| formula | case | method | remark | result |
|---|---|---|---|---|
| InGaZnO4 quenched into the amorphous state at 270 K ps⁻¹ | In atom (bonded to 5 O; 2.57 Å from the defect) at an O vacancy holding two H (charge +2; as one H on metal and a hydroxyl; the missing O was bonded to 3 Zn; nearest metals Zn at 1.8 Å, Zn at 2.2 Å, Zn at 2.5 Å, Zn at 3.2 Å and In at 3.7 Å) | HSE06 on r2SCAN geometries | such values missed their lab check, which had only other elements; a learned potential made the glass | quadrupole coupling C_Q of ¹¹⁵In -205 MHz |
| amorphous In-Ga oxide (In:Ga = 3:1) | In atom (bonded to 6 O at 2.04 to 2.29 Å), defect-free, quenched sample 1 | LAK on r2SCAN geometries | such values missed their lab check, which had only other elements; a learned potential made the glass | quadrupole coupling C_Q of ¹¹⁵In -208 MHz |
| In-Ga-Zn oxide (amorphous, 4:1:1 metal atomic ratio) | In atom (bonded to 4 O at 2.02 to 2.09 Å), defect-free, quenched sample 4 | LAK on r2SCAN geometries | such values missed their lab check, which had only other elements; a learned potential made the glass | quadrupole coupling C_Q of ¹¹⁵In -147 MHz |
| a-InZnO (In:Zn = 2:1) | In atom (bonded to 6 O; 3.34 Å from the defect) at an O vacancy (charge 0; the missing O was bonded to 3 In and 1 Zn; nearest metals In at 1.7 Å, Zn at 1.8 Å, In at 2.2 Å, In at 3.0 Å and In at 3.3 Å) | r2SCAN meta-GGA | such values missed their lab check, which had only other elements; a learned potential made the glass; it may ionize in a larger cell | quadrupole coupling C_Q of ¹¹⁵In 84 MHz; field-gradient asymmetry η 0.40 |
| In-Ga-Zn oxide (amorphous, 3:2:1 metal atomic ratio) | In atom (bonded to 6 O; 2.44 Å from the defect) at an O vacancy (charge +2; the missing O was bonded to 2 In and 1 Ga; nearest metals In at 2.0 Å, In at 2.4 Å, Ga at 2.6 Å, Ga at 3.0 Å and Ga at 3.4 Å) | r2SCAN meta-GGA | such values missed their lab check, which had only other elements; a learned potential made the glass | quadrupole coupling C_Q of ¹¹⁵In -156 MHz; field-gradient asymmetry η 0.75 |
| In-Ga-Zn oxide (amorphous, 3:1:1 metal atomic ratio) | In atom (bonded to 5 O; 2.86 Å from the defect) at an O vacancy (charge +2; the missing O was bonded to 2 In and 2 Zn; nearest metals Zn at 2.2 Å, Zn at 2.7 Å, In at 2.9 Å, Ga at 3.1 Å and Ga at 3.1 Å) | HSE06 on r2SCAN geometries | such values missed their lab check, which had only other elements; a learned potential made the glass | quadrupole coupling C_Q of ¹¹⁵In 190 MHz |
| In-Ga-Zn oxide (amorphous, 2:1:1 metal atomic ratio) | In atom (bonded to 5 O; 3.94 Å from the defect) at an O vacancy (charge +2; the missing O was bonded to 1 In, 1 Ga and 2 Zn; nearest metals Zn at 1.9 Å, In at 2.4 Å, Zn at 2.8 Å, Ga at 2.8 Å and Ga at 3.6 Å) | r2SCAN meta-GGA | such values missed their lab check, which had only other elements; a learned potential made the glass; includes a lasting rearrangement of the glass | quadrupole coupling C_Q of ¹¹⁵In 248 MHz; field-gradient asymmetry η 0.33 |
| In-Ga-Zn oxide (amorphous, 4:2:3 metal atomic ratio) | In atom (bonded to 6 O; 3.83 Å from the defect) at interstitial H (charge -1; as H on metal; nearest metals In at 1.9 Å, In at 1.9 Å, Ga at 2.8 Å, Ga at 2.9 Å and In at 3.2 Å) | r2SCAN meta-GGA | such values missed their lab check, which had only other elements; a learned potential made the glass; usually not the lowest form at this charge | quadrupole coupling C_Q of ¹¹⁵In -101 MHz; field-gradient asymmetry η 0.14 |